Computed values

formula	case	method	remark	shortest distance from the molecule's Cl to an inhibitor's S [Å]	height of the precursor's Mo above the undisturbed layer's top heavy atom [Å]	net Bader charge of the adsorbed molecule [e]
a-WO3 surface (4.1 OH nm⁻²) representing the native oxide of tungsten	MoCl5 adsorbed on a full inhibitor layer of butanethiol (bound by BuSH + OH* → C4H9S* + H2O; 4.1 per nm²), 1.46 nm² supercell	r2SCAN+rVV10	one patch of a glass that a learned potential made	3.43	-0.1	-0.03